First-principles data

| formula | case | method | remark | apparent activation energy relative to the gas-phase reactant [eV] |
|---|---|---|---|---|
| reaction Ru(cymene)(tmm)* → Ru(tmm)* + cymene* on Ru(0001) precovered with 10.1 H per nm² | 1.59 nm² cell, cymene: p-cymene, tmm: trimethylenemethane | r2SCAN+rVV10//rev-vdW-DF2 | the same calculation in rev-vdW-DF2 missed its lab check on clean surfaces' barriers; the search may have missed a lower arrangement of the layer; any barrier to entering the layer is left out; DFT didn't follow the whole path | -0.78 |
| loss of one H atom from adsorbed HCOOH to the Mo(110) surface, leaving COOH* and H*, at a (CH₃)₃CN precoverage of 1.7 per nm² | 1.75 nm² cell | rev-vdW-DF2 | this method missed its lab check on clean surfaces' barriers; any barrier to entering the layer is left out | -1.38 |